DFT results

With r²SCAN, we obtain for a Zn atom (bonded to 4 O; 3.74 Å from the defect) at interstitial H (charge +1; as a hydroxyl; nearest metals In at 2.5 Å, In at 2.6 Å, Zn at 2.7 Å, In at 2.8 Å and Zn at 2.8 Å) in amorphous In-Ga-Zn-O (In:Ga:Zn = 1:1:2) (remark: not checked against measurements; a learned potential made the glass; without the cell's charged background, about 0.2 eV higher per unit of positive charge; with the core hole its sign may differ) a Zn 1s binding energy shift in the initial-state approximation, relative to the Zn mean in the pristine film of -0.21 eV and a Zn 1s binding energy shift in the initial-state approximation, relative to the same atom without the defect of 0.10 eV.